Calculated properties

Q: What does MACE-MPA-0 (machine-learned potential) give for BaLa2SnO6 (R-3)?
A: The elastic constant C44 is 31.52 GPa, the Poisson's ratio (Hill average) is 0.298, the longitudinal speed of sound in a polycrystal is 4.999 km/s, the transverse speed of sound in a polycrystal is 2.680 km/s and the elastic Debye temperature is 342.7 K.